Computed values

formula	system	functional	remark	result
Si(100)-(2×1):Br with one Br per dimer Si atom	one impact of a neutral 25 eV Cl atom, incident along the normal, aimed at a point 0.1 Å from the highest Si atom, on a line that passes 0.77 Å from Br 2.1 Å above the top and 0.10 Å from Si at the top, slab at 0 K, depths below the host's highest atom, negative above it	r2SCAN molecular dynamics	one trajectory, not a mean	PE gain (t = 31.7 fs) 2.88 eV; PE gain (t = 40.2 fs) 1.87 eV; PE gain (t = 66.3 fs) 3.10 eV; PE gain (t = 96 fs) 8.25 eV; PE gain (t = 110.3 fs) 10.25 eV; PE gain (t = 139.1 fs) 10.78 eV
reaction Hf(CH3NCH2)(N(CH3)2)2(Cp)* → Hf(N(CH3)2)2(Cp)* + CH3NCH2* on Hf/N-terminated HfN(100)	-	optB88-vdW//rev-vdW-DF2	the same calculation in rev-vdW-DF2 missed its lab check; only an estimate, as no saddle converged	activation energy from the adsorbed reactant 0.89 eV
α-cristobalite SiO₂(101) surface with 4.9 NH₂ groups per nm²	etch step (*O)3SiF + HF(g) + H2O(g) → (*O)2SiF2 + *OH + H2O(g) (HF breaking the Si-O back bond, with H2O as the proton's relay), 1.63 nm² cell	rev-vdW-DF2//r2SCAN+rVV10	not checked against measurements; a better way to the gas may need less; the surface is metastable, as it has a lower form	E_des of the gaseous product 0.43 eV
baddeleyite-type hafnium oxide	(La_Hf + Sn_Hf) complex, charge 0, spin 1/2, about C1 symmetry, nucleus: La with 7 O at 2.23 to 2.48 Å, part of the defect, 4.45 Å from the atom with the most spin	DD-PBE0 on HSE06 geometries	-	net spin within the atom's Voronoi cell 0.015 electrons
HCOOH* decomposition to COOH* and H* on the (211) face of iridium carrying 1.6 acetylacetonate groups per square nanometer	1.82 nm² cell, acac: acetylacetonate	rev-vdW-DF2	this method missed its lab check on clean surfaces' barriers; the layer has a lower arrangement that the search missed; counts from the reactant's rearranged layer; the top may be too high, as its layer is in a higher form than the reactant's; the search may have missed a lower arrangement of the layer; the clean surface's cell may differ in width; the clean surface's value is doubtful	change in transition-state energy from the clean surface, with both energies relative to the gas 0.27 eV
Ge(100)-(2×1):H with one H bonded to each Ge of every dimer	band of the Ge-H stretch of GeH bonded to three Ge (one mode per cell) at the reacting site before the step Ge-H* + Hf(NEtMe)4 → Ge-NEtMe* + HfH(NEtMe)3, 1.3 nm² cell	r2SCAN+rVV10	not checked against measurements	IR intensity per cell from the dynamic dipole normal to the surface 28 km/mol
low-density amorphous InGaZnO₄ (4.75 g/cm³)	O atom (bonded to 2 In and 1 Zn; 2.88 Å from the defect) at an O vacancy holding one H (charge +1; as H on metal; the missing O was bonded to 2 In and 1 Ga; nearest metals Ga at 1.7 Å, In at 2.2 Å, In at 2.3 Å, Ga at 3.0 Å and Zn at 3.1 Å)	DFT (r2SCAN)	not checked against measurements; a learned potential made the glass; without the cell's charged background, about 0.2 eV higher per unit of positive charge; with the core hole its sign may differ	initial-state O 1s core-level binding energy shift relative to the O average in the defect-free film -0.16 eV; O 1s binding energy shift without final-state effects, relative to the same atom in the absence of the defect 0.42 eV
monoclinic (P21/c) ZrO2 with Sc on 12.5% of the cation sites and compensating vacancies on 3.12% of the O sites	clamped to the polar phase's (001) plane at -2% biaxial strain, in its own lowest orientation, one quasi-random Zr28Sc4O62 cell	r2SCAN+rVV10	not checked against measurements	tr(ε^S)/3 (static, relative) 18.0; static permittivity normal to the film at fixed strain, with its long axis along the film's normal and its twofold axis in the film's plane 16.1; mean high-frequency relative permittivity 4.79; lowest principal low-frequency permittivity at constant strain, electronic plus ionic 15.7; intermediate principal static dielectric constant at constant strain 18.9; ε_max^S (static, largest principal value) 19.4
Pca2₁ Hf₀.₅Zr₀.₅O₂ with Y on 3.12% and P on 3.12% of the cation sites	stress-free, one quasi-random Hf15Zr15YPO64 cell, uniform polarization reversal with oxygen crossing the cation planes, through Pbcm	DFT (PBEsol)	the same calculation in r2SCAN+rVV10 missed its lab check; real films switch at far lower fields	intrinsic coercive field from the maximum slope of the switching path, forward 32.5 MV/cm; backward intrinsic coercive field (maximum-slope estimate from the switching path) 35.5 MV/cm
the aqueous cleavage of the Ti-O bond of Ti(OH)3-OTi(OH)3 (a cluster model of TiO2) by H3PO4	4 further explicit waters, etchant at 1 mol/L, a path on which the metal first binds the new group	LC-ωPBE-D3(BJ)/SMD//B3LYP-D4	this method missed its lab check; a lower path may exist; the metal has fewer neighbors than in many solids, so may react far more easily than its film; the metal may hold too few waters; ωB97M-V's barriers on metals are below measured ones; forms with a further bridge, which can be much lower, were left out	Gibbs energy of activation at 25 °C taken as the largest increase from the reactants or any preceding minimum 43.9 kJ/mol; log₁₀(k_TST/s⁻¹) per bond (25 °C, [etchant] = 1 M) 5.1
(111) face of TiN with NH filling all positions of the missing next nitrogen layer	surface N atom (bonded to 2 H and 3 Ti; donating 2 H bonds to N; 0.2 Å above the adsorbate-free surface's top heavy atom) beside intact adsorbed CO, coverage 1.08 per nm²	RPBE ΔSCF on r2SCAN+rVV10 geometries	its lab check passed, but had no case like this; an idealized termination; a bond of the surface opens	N 1s BE (vs. EF, one-point calibration to experiment) 398.31 eV; EB(N 1s) − EB(substrate N 1s) 1.09 eV
clean GaP(110)	etch step *GaF2 + F2(g) → *GaF2-F + F (on 1 P), where F is shared with Ga (F2 splitting its F-F bond; once the site has reacted with 2 F2), 1.25 nm² cell	transition-state theory on rev-vdW-DF2//r2SCAN+rVV10	not checked against measurements; a barrierless path may exist; a higher saddle may lie on the way; a lower path may exist; a surface atom is also pulled from its site; the molecule first splits at other atoms; the saddle covers only a later part of the step	log₁₀ k at 25 °C (barrier crossing from the start of the path, k in s⁻¹) 4.4; log₁₀ k at 250 °C (barrier crossing from the start of the path, k in s⁻¹) 7.9; log₁₀ k at 600 °C (barrier crossing from the start of the path, k in s⁻¹) 9.8